DFT results

A surface Mg atom (bonded to 5 O, and to F of the adsorbate; 0.1 Å above the adsorbate-free surface's top heavy atom; one of 2 alike) beside intact adsorbed ClF3 on clean MgO(100) (θ = 0.71 nm⁻²) was studied in PBEsol ΔSCF on r²SCAN+rVV10 geometries (remark: its lab check passed, but had no case like this; its calibration, in a metal, may not carry over; at best metastable, as a reacted form is lower), where its E$_{B}$(Mg 2p3/2) (adsorbate-free surface E$_{vac}$ = 0, calibrated to one experimental line) equals 53.68 eV.

A Mg atom (bonded to 3 C, and to 3 O of the surface) of intact adsorbed MgCp2 on clean monoclinic ZrO$_{2}$($\bar{1}$11) slab (θ = 0.75 nm⁻²) was studied in r²SCAN ΔSCF on r²SCAN+rVV10 geometries (remark: its lab check passed, but had no case like this; partly dissociated, with a bond stretched by over 18%; its calibration, in a metal, may not carry over), where its E$_{B}$(Mg 2p3/2) (adsorbate-free surface E$_{vac}$ = 0, calibrated to one experimental line) equals 55.22 eV.